DFT results

hexagonal lithium peroxide
functional: harmonic phonons in HSE06 (as a correction to r²SCAN's)
root-mean-square displacement of Li along one axis at 298 K by HSE06: 0.111 Å
mean frequency of Li's vibrations by HSE06: 402 cm⁻¹

Li2HfS3 (C2/m)
functional: harmonic phonons in HSE06 (as a correction to r²SCAN's)
root-mean-square displacement of Li along one axis at 298 K by HSE06: 0.171 Å
mean frequency of Li's vibrations by HSE06: 221 cm⁻¹